| Crystal | Symmetry | Functional | Remark | Mixing enthalpy with respect to P63mc ZnO and P63mc MgO [meV per atom] |
|---|---|---|---|---|
| Mg2ZnO3 | Cmc2_1 | AM05 | - | -5.761 |
| Mg5ZnO6 | P31m | HSE | doubtful: it includes the strain energy of another functional's geometry | -3.047 |